trigonal CSi2 [P3m1]; DFT (PBEsol); electronic DOS in a window of about ±0.2 eV centered on the Fermi energy: 0.218 states/eV per atom
monoclinic Ga4Ru3 [C2/m]; DFT (r2SCAN); electronic DOS in a window of about ±0.2 eV centered on the Fermi energy: 0.698 states/eV per atom
RhCo2 [P-3m1]; RPBE; electronic DOS in a window of about ±0.2 eV centered on the Fermi energy: 1.217 states/eV per atom; Fermi velocity averaged over the Fermi surface: 3.206 10⁵ m/s; degree of spin polarisation around EF: -52.88 %; maximum spin magnetic moment on a single atom: 1.841 μ_B
MnP-type palladium monosilicide; DFT (PBEsol); electronic DOS in a window of about ±0.2 eV centered on the Fermi energy: 0.238 states/eV per atom